First-principles data

r2SCAN+SOC run on Cd2PtPd3 in P4/mmm finished: density of states within about 0.4 eV of the Fermi energy = 0.646 states/eV per atom
r2SCAN meta-GGA run on Ga5Rh2 in P-1 finished: density of states within about 0.4 eV of the Fermi energy = 0.206 states/eV per atom
OFR2 run on Ni3Pd5 in P4/mmm, Ag_Ni defect (site 1 of 2), 16.7% Ag-doped finished: density of states within about 0.4 eV of the Fermi energy = 1.241 states/eV per atom, spin polarization near E_F = -50.26 %, total spin moment per cell = 6.884 μ_B, largest on-site spin moment = 0.866 μ_B
SOGGA run on PdCoGe in P-62m, Mn substituting for Co, 1 in 9 (remark: not the ground state; doubtful: the cells may differ in a second way, such as a distortion that only some of them made, so their differences needn't come from the stated change) finished: density of states within about 0.4 eV of the Fermi energy = 0.904 states/eV per atom, spin polarization near E_F = -57.19 %, total spin moment per cell = 11.71 μ_B
SOGGA run on zirconium monochloride, two-dimensional structure finished: density of states within about 0.4 eV of the Fermi energy = 0.477 states/eV per atom
DFT-LDA run on CaY2SnN in P4/mmm finished: density of states within about 0.4 eV of the Fermi energy = 0.417 states/eV per atom
MS-PBEl run on Mg6Ba2Ge3 in P31m finished: density of states within about 0.4 eV of the Fermi energy = 0.364 states/eV per atom
DFT (PBEsol) run on Pd6ScMg in P4/mmm, neutral V_Mg defect, 32-site supercell finished: density of states within about 0.4 eV of the Fermi energy = 0.873 states/eV per atom